DFT results

r2SCAN+rVV10 run on C₈H₂₄O₁₂Si₈ [R3̄] finished: oxygen 2p occupation number per atom = 5.2, VBM-referenced center of mass of the occupied O 2p partial DOS = -2.74 eV
r2SCAN run on RbPuNbO6 [C2] finished: energy above hull (E_hull) = 69 meV atom⁻¹, atomization energy per atom = 5.72 eV atom⁻¹, ρ_calc = 5.08 g/cm³, formation enthalpy with spin-orbit coupling = -2.713 eV atom⁻¹
r2SCAN run on V₆Si₅ [Ibam] finished: bulk elastic modulus = 178 GPa
r2SCAN run on ZnMg₂Si₂ [P1̄] (remark: metallic, and in good metals electrons carry most of the heat) finished: B/G = 2.78, longitudinal sound velocity = 5.64 km/s, shear wave velocity = 2.78 km/s, mean sound velocity v_m = 3.12 km/s, Debye temperature (Θ_D) = 356 K, theoretical minimum κ_L = 0.91 W/(m·K)